DFT results

With DFT (r2SCAN), we obtain for substitutional Zn on the Ga site (site 2 of 3) in Ba2In3Ga4Sn intermetallic in C222 (1 in every 12 substituted) a substitution energy of 0.15 eV.
With r²SCAN+rVV10, we obtain for substitutional Zn on the Ni site in zirconium nickel antimonide (Zr5NiSb3) in P63/mcm (1 in every 4 substituted) a substitution energy of -0.17 eV.
Calculations on Y substituting for Sr in SrAg5 in F-43m (1 in 4) with SevenNet-0 (machine-learned potential) yield a substitution energy of -0.10 eV.
With hybrid DFT (HSE06), we obtain for substitutional In on the Mg site in rubidium magnesium hydride (Rb3MgH5) in I4/mcm (1 in every 4 substituted) (remark: doubtful: it includes the strain energy of another functional's geometry) a substitution energy of 2.53 eV.
Calculations on substitutional Sn on the Bi site (site 1 of 4) in bismuth(I) bromide (BiBr) in P-1 (1 in every 16 substituted) with SevenNet-l3i5 (machine-learned potential) (remark: doubtful: it includes the strain energy of another functional's geometry) yield a substitution energy of -0.05 eV.
With DFT-PBEsol, we obtain for I substituting for Te (3-fold site) in RuFeTe4 in P2/m (1 in 16) a substitution energy of 0.77 eV.
With DFT-PBEsol, we obtain for Se substituting for Te in Ag3SiTe4 in I-42m (1 in 16) a substitution energy of -0.27 eV.
Calculations on substitutional Zn on the In site (11-fold site) in Cu2In3 intermetallic in P-3m1 (1 in every 18 substituted) with PET-OMat-S (machine-learned potential) yield a substitution energy of -0.06 eV.
With rev-vdW-DF2, we obtain for substitutional S on the Te site (site 3 of 3) in HfSe3Te3Zr2 in P3m1 (1 in every 12 substituted) (remark: doubtful: it includes the strain energy of another functional's geometry) a substitution energy of -1.26 eV.
Calculations on Fe substituting for Co in Co2HfSi2 in I4/mmm (1 in 10) with DFT-PBEsol yield a substitution energy of 0.24 eV.
With DFT (r2SCAN), we obtain for substitutional Li on the Cd site in francium cadmium chloride (FrCdCl3) in Pm-3m (1 in every 8 substituted) a substitution energy of 0.81 eV.
Calculations on Ge substituting for As (site 3 of 4) in In3GaP2As2 in R3m (1 in 12) with DFT (LDA) (remark: doubtful: it includes the strain energy of another functional's geometry) yield a substitution energy of 1.17 eV.
Calculations on Sb substituting for Si (site 1 of 6) in PdNi2Si3 in P4mm (1 in 24) with DFT-PBEsol yield a substitution energy of 2.01 eV.
With r²SCAN+SOC, we obtain for I substituting for Se in Cu3SbSe4 in P-43m (1 in 16) (remark: doubtful: it includes the strain energy of another functional's geometry) a substitution energy of 0.32 eV.
Calculations on substitutional Mo on the W site (site 1 of 3) in vanadium tungsten nitride (VW3N4) in Pmm2 (1 in every 12 substituted) with hybrid DFT (HSE06) (remark: doubtful: the cell isn't fully relaxed) yield a substitution energy of -0.54 eV.
Calculations on substitutional Ga on the Si site in hafnium tungsten silicide (HfWSi) in Pnma (1 in every 8 substituted) with DFT (LDA) (remark: doubtful: it includes the strain energy of another functional's geometry) yield a substitution energy of 0.86 eV.
With DFT-PBEsol, we obtain for substitutional Li on the Cd site in cadmium diarsenide (CdAs2) in I4122 (1 in every 8 substituted) a substitution energy of -0.19 eV.
With PBEsol+D3(BJ), we obtain for substitutional B on the Si site in CdLi2O4Si in Pmn21 (1 in every 4 substituted) (remark: doubtful: it includes the strain energy of another functional's geometry) a substitution energy of 3.94 eV.
Calculations on substitutional Se on the I site (3-fold site) in SrI2-type europium diiodide (1 in every 16 substituted) with MACE-MPA-0+D3(BJ) (machine-learned potential) yield a substitution energy of 0.72 eV.
Calculations on substitutional Ta on the Rh site in CsCl-type InRh (1 in every 16 substituted) with PET-OMAD-S (machine-learned potential) yield a substitution energy of 2.31 eV.
Calculations on substitutional As on the O site (2-fold site) in orthorhombic vanadia in Pmmn (1 in every 20 substituted) with vdW-DF-C09 (remark: doubtful: it includes the strain energy of another functional's geometry) yield a substitution energy of 4.03 eV.
With MACE-MPA-0 (machine-learned potential), we obtain for substitutional As on the Ge site in GeRh2SiSr in I4mm (1 in every 5 substituted) a substitution energy of -0.17 eV.
With AM05, we obtain for Al substituting for B in NaBH4 in P42/nmc (1 in 8) (remark: doubtful: it includes the strain energy of another functional's geometry) a substitution energy of 1.71 eV.
Calculations on substitutional Cl on the Te site in indium bismuth telluride (In4BiTe2) in I41/amd (1 in every 8 substituted) with DFT (r2SCAN) yield a substitution energy of -0.88 eV.